DFT results

compound	symmetry	system	theory	result
alpha-gallium nitride	-	uniaxial strain ε = -1% along [1-100]	Stillinger-Weber (force field)	energy relative to the unstrained cell 1.009 meV/atom; uniaxial stress, positive in tension -2.780 GPa
α-germanium nitride	-	(10-10) plane strained biaxially by +1%	GGA-PBEsol	energy relative to the unstrained cell 2.553 meV/atom; mean in-plane stress, positive in tension 3.239 GPa
Y2HfSiO7	Cm	uniaxial strain ε = +1% along [001]	MACE-MPA-0 (machine-learned potential)	energy relative to the unstrained cell 0.370 meV/atom; uniaxial stress, positive in tension 0.807 GPa
Hg2ZnTe3	Imm2	+3% uniaxial strain along [010], other dimensions held	DFT-LDA	energy relative to the unstrained cell 6.631 meV/atom; uniaxial stress, positive in tension 2.208 GPa
L12 ZrIr3	-	(001) plane strained biaxially by -0.5%	MACE-MPA-0 (machine-learned potential)	energy relative to the unstrained cell 1.100 meV/atom; mean in-plane stress, positive in tension -2.243 GPa
ZrSi5N8	Pm	(010) plane strained biaxially by +1.5%	PET-OMAD-S (machine-learned potential)	energy relative to the unstrained cell 7.038 meV/atom; mean in-plane stress, positive in tension 6.402 GPa
ordered HgSe0.5S0.5	P-4m2	(100) plane strained biaxially by -2.4%	DFT-LDA	energy relative to the unstrained cell 7.899 meV/atom; mean in-plane stress, positive in tension -1.975 GPa
InGa6As7	R3m	-1.6% biaxial strain in the (11-20) plane	PET-MAD-S 1.6+D3(BJ) (machine-learned potential)	energy relative to the unstrained cell 5.098 meV/atom; mean in-plane stress, positive in tension -2.272 GPa
ZrBr4 (zirconium tetrabromide)	P2/c	(001) plane strained biaxially by -3%	r2SCAN+D3(BJ)	energy relative to the unstrained cell 5.302 meV/atom; mean in-plane stress, positive in tension -0.800 GPa
Mg2GeSiO6	R3	+0.5% biaxial strain in the (0001) plane	MACE-MPA-0 (machine-learned potential)	energy relative to the unstrained cell 0.706 meV/atom; mean in-plane stress, positive in tension 2.341 GPa
KLiNb2Se4	P-3m1	+3% uniaxial strain along [11-20]	GGA-PBEsol	energy relative to the unstrained cell 6.099 meV/atom; uniaxial stress, positive in tension 3.196 GPa
Heusler TiCo2Sn	Fm-3m	-1% uniaxial strain along [110]	PET-OMat-S (machine-learned potential)	energy relative to the unstrained cell 1.036 meV/atom; uniaxial stress, positive in tension -2.320 GPa
rock-salt magnesium sulfide	Fm-3m	(001) plane strained biaxially by +3%, remaining dimensions unchanged	BLYP+D3	energy relative to the unstrained cell 17.25 meV/atom; mean in-plane stress, positive in tension 4.694 GPa
ordered GaTe0.5Se0.5	R3m	(0001) plane strained biaxially by -2%	PBE+D3(BJ)	energy relative to the unstrained cell 6.903 meV/atom; mean in-plane stress, positive in tension -2.012 GPa
intermetallic La7Ni3	P6_3mc	[11-20], [0001] shear strain component = +4.5%	PET-OMAD-S (machine-learned potential)	energy relative to the unstrained cell 0.688 meV/atom; shear stress 0.262 GPa
ZrSnHf2Si4O16	Immm	(001) plane strained biaxially by -3.6%	GGA-PBE	energy relative to the unstrained cell 37.47 meV/atom; mean in-plane stress, positive in tension -16.77 GPa